Calculated properties

Compound & Space group & System & Functional & Remark & Result \\
\hline
monoclinic Y$_6$NiPdAg$_4$ & C2/m & - & AM05 & doubtful: it includes the strain energy of another functional's geometry & energy of formation -0.39 eV/atom \\
cubic Mg$_3$HgTe$_4$ & P-43m & - & PET-OMAD-S (machine-learned potential) & - & mean lattice thermal conductivity at 300 K 1.433 W/(m K); mean lattice thermal conductivity at 300 K with a single isotope of each element 1.450 W/(m K) \\
tetragonal Zr$_2$InZn & P4/mmm & - & SG4 & - & volume 19.5 Å³/atom \\
rhombohedral HgGa$_4$P$_4$Te & R3m & -2.4% biaxial strain in the (0001) plane & DFT (r2SCAN) & - & strain normal to the (0001) plane 1.270 % \\
orthorhombic FeRhNi$_4$ & Amm2 & - & DFT (PBEsol) & without LO-TO splitting & top optical phonon 291 cm-1 \\
tetragonal LaZrPd$_2$ & P4/mmm & - & BEEF-vdW & - & volume 22.1 Å³/atom \\
tetragonal Cu$_2$CdGeTe$_4$ & I-42m & - & ωB97X & - & volume 29.2 Å³/atom \\
monoclinic Al$_3$GaTeSe$_2$S & Pm & - & r2SCAN+D3(BJ) & - & density 3.768 g/cm³; mean distance to the nearest neighbour 2.427 Å; lattice constant a 6.532 Å; lattice constant b 3.787 Å; lattice constant c 8.630 Å; β of the conventional cell 104.8 ° \\
hexagonal SrP & P-6m2 & on the lattice of CaP & hybrid DFT (HSE06) & - & calculated smallest direct gap 1.702 eV \\
SrMgAlNbO6 & F-43m & - & hybrid DFT (HSE06) & - & calculated band gap 3.49 eV \\
BaLaPd2P2 & P-3m1 & at 6 GPa & DFT (r2SCAN) & - & volume 21.4 Å³/atom \\
CaMgSF2 & P4mm & - & PET-MAD-S 1.6 (machine-learned potential) & - & bulk modulus 72 GPa \\